First-principles data

WMo₂Se₆ (P-6m2), (0001) biaxial strain, ε = -3% by DFT-r2SCAN → computed smallest direct gap 1.820 eV
Rb₂LaReN₄ (I-4), external pressure of 0.5 GPa by DFT-r2SCAN → computed smallest direct gap 2.261 eV
Mg2AgAlTe4 (I-42m), -1% biaxial strain in the (100) plane by DSH → computed smallest direct gap 2.968 eV
SrMg₅Bi₄ (P-3m1) by DFT-HSE06 → computed smallest direct gap 0.646 eV
C₆H₁₈SSi₂ (C2/c), external pressure of 6 GPa by DSH → computed smallest direct gap 7.784 eV
Ga₆C₃N₂ (R-3m) by DFT-HSE06 (remark: doubtful) → computed smallest direct gap 0.460 eV
LiSb₃O₄F₂ (Amm2) by B1WC → computed smallest direct gap 3.637 eV
AgCuCdSiTe₄ (I-4), (001) biaxial strain, ε = +1.6% by DFT-r2SCAN → computed smallest direct gap 0.525 eV